Calculated properties

Q: What does r²SCAN give for monoclinic SnWO4 (tin tungstate) (C2/c, #15)?
A: The calculated density is 6.82 g/cm3, the E_compound − E_competing phases is 75 meV/atom and the cohesion energy is 5.71 eV per atom.

Task: estimate the r²SCAN result for rhombohedral CdGaSbTe (R3m, #160).
Answer: atomic volume 32 A^3/atom

Q: What does r²SCAN+U give for monoclinic TiV2O6 (Cm, #8)?
A: The calculated Kane energy at the minimum direct band gap is 0.01 eV, the calculated energy of the absorption threshold above the fundamental gap is 0.10 eV, the double refraction for 589 nm light is 0.527 and the real part of the complex refractive index at 589 nm is 2.77.

Task: estimate the Boltzmann transport at a constant relaxation time (r²SCAN's bands fitted to HSE06's, with spin-orbit coupling) result for orthorhombic FeAs2 (iron diarsenide) (Pnnm, #58).
Answer: power factor S²σ at optimal electron doping at 600 K for a relaxation time of 10 fs 35.9 μW/(cm K²), maximum n-type power factor along the best axis at 600 K (τ = 10 fs) 53.8 μW/(cm K²), maximum p-type power factor at 600 K (τ = 10 fs) 53.9 μW/(cm K²), (S²σ)_max for hole doping along the highest-PF axis (CRTA, τ = 10 fs, T = 600 K) 72.0 μW/(cm K²), conductivity effective mass m*_c at 600 K for an electron concentration of 10²¹ cm⁻³ 1.14 m_0 and S (n-type, 10²¹ cm⁻³, 600 K, constant τ) -120 μV K⁻¹

Task: estimate the r²SCAN result for orthorhombic Mg2Rh2B (Immm, #71).
Answer: atomic volume 14 A^3/atom

Task: estimate the perturbation theory (r²SCAN) result for Cu2ZnSiTe3S (Cm).
Answer: AMSET input high-frequency relative permittivity 9.9

Task: estimate the r²SCAN result for trigonal HfW3O8 (P3m1, #156).
Answer: calculated density 10.29 g/cm3, E_compound − E_competing phases 30 meV/atom and cohesion energy 6.91 eV per atom

Q: What does r²SCAN give for the monoclinic Sn5TeS4 (010) surface (Cc, #9)?
A: The ionization energy is 4.9 eV.

Task: estimate the HSE06 with spin-orbit coupling where it matters, over all directions result for 2H-molybdenum diselenide.
Answer: electron effective mass 0.55 m_0
In the lab, MoSe2 (P63/mmc) shows an electron mass of 0.8 m_e (monolayer).

Task: estimate the r²SCAN+rVV10 result for Ga2Te5 (C2/m) (temperature: 300).
Answer: phonon thermal conductivity κ_ph in the direction where it is highest, from the Boltzmann equation with r2SCAN at room temperature 6.10 W/(m K), r2SCAN-BTE orientationally averaged lattice thermal conductivity at room temperature in the isotopically pure limit 2.89 W/(m K), four-phonon (4ph) share of scattering among the phonons responsible for heat transport at room temperature from the Peierls–Boltzmann equation in r2SCAN 10.6 %, MFP below which phonons contribute 50% of κ_lat at room temperature (r²SCAN, BTE) 24.5 nm, r2SCAN phonon thermal conductivity in the a direction at room temperature from Boltzmann transport theory 1.61 W/(m K) and phonon thermal conductivity along b at room temperature from r²SCAN Boltzmann transport calculations 6.10 W/(m K)

Task: estimate the r²SCAN result for tetragonal LaAg6In6 (P4/nbm, #125).
Answer: atomic volume 23 A^3/atom

Q: What does r²SCAN, for one domain at 0 K give for tetragonal Li2LaAlSe4 (I-42m, #121)?
A: The magnitude of the longitudinal piezoelectric coefficient d_33 along c is 0.0 pC/N.